Computed values

AK13 run on Pb2Sn2S3Se (R-3m) (remark: doubtful) finished: reciprocal of the direction-averaged inverse hole effective mass = 0.159 m_e
r2SCAN run on La1 P1 S1 Sr1 (No. 160) finished: reciprocal of the direction-averaged inverse hole effective mass = 0.738 m_e
r2SCAN run on Br1 Hg1 Li1 S1 (No. 156) (remark: doubtful) finished: reciprocal of the direction-averaged inverse hole effective mass = 0.200 m_e
BEEF-vdW run on ordered Mg0.5Hg0.25Zn0.25S (No. 115) finished: reciprocal of the direction-averaged inverse hole effective mass = 0.557 m_e, Voigt–Reuss–Hill shear modulus = 20.25 GPa, E_VRH = 54.13 GPa, elastic modulus C11 = 90.56 GPa, elastic modulus C12 = 28.68 GPa
PBEsol run on Ir1 Na1 S2 (No. 160) finished: reciprocal of the direction-averaged inverse hole effective mass = 0.970 m_e, Voigt–Reuss–Hill shear modulus = 28.04 GPa, E_VRH = 75.02 GPa, elastic modulus C11 = 173.9 GPa, elastic modulus C12 = 61.26 GPa
PBEsol run on Ag2 Ga1 Lu1 Se2 Te2 (No. 5) finished: reciprocal of the direction-averaged inverse hole effective mass = 0.588 m_e
r2SCAN run on Ba1 Ca1 S3 Zn1 (No. 63) finished: reciprocal of the direction-averaged inverse hole effective mass = 0.659 m_e
LDA run on Al1 Fe4 Si2 V1 (No. 166) (remark: doubtful: the gap is so narrow that the bands may be inverted) finished: reciprocal of the direction-averaged inverse hole effective mass = 0.330 m_e
r2SCAN run on Sn1 Sr2 (No. 225) finished: reciprocal of the direction-averaged inverse hole effective mass = 0.567 m_e
optB88-vdW run on Ca1 Cl1 O1 (No. 12) finished: reciprocal of the direction-averaged inverse hole effective mass = 2.563 m_e
PBEsol run on Ag1 Ge2 S4 Y1 (No. 10) (remark: doubtful: the gap is so narrow that the bands may be inverted) finished: reciprocal of the direction-averaged inverse hole effective mass = 0.231 m_e
HISS run on Ag3 Li1 O2 (No. 38) finished: reciprocal of the direction-averaged inverse hole effective mass = 0.691 m_e, highest Gamma-point phonon wavenumber of the calculated cell = 596.3 cm^-1